Simulation summary

We ran rev-vdW-DF2 on a film of 4 WSe2 monolayers stacked AbA, BcB, CaC, AcA from bottom to top (sites lettered from the bottom, anions in capitals) (remark: not checked against measurements; sensitive to the choice of valence shells) and found that its per-interface interlayer cohesive energy is 22.66 meV Å⁻².